monoclinic SnInPd$_{3}$ (C2/m) was studied in SevenNet-0 (machine-learned potential), where its formation enthalpy equals -0.50 eV atom⁻¹.
Within SevenNet-l3i5 (machine-learned potential), trigonal ordered Zr$_{1.75}$Ti$_{0.25}$O (P3m1) (remark: doubtful: it relaxed to a cell whose proportions differ from the given one's by over 8%) is found to have a formation enthalpy of -1.75 eV atom⁻¹.